Simulation summary

* Cu3TaSeS3 (R3m, no. 160): r2SCAN+rVV10 (remark: doubtful: it includes the strain energy of another functional's geometry) Cu3TaSe4–Cu3TaS4 mixing energy (P-43m endmembers as reference) -2.753 meV per atom
* Cu3TaSe2S2 (Cmm2, no. 35): r2SCAN+rVV10 (remark: doubtful: it includes the strain energy of another functional's geometry) Cu3TaSe4–Cu3TaS4 mixing energy (P-43m endmembers as reference) -3.408 meV per atom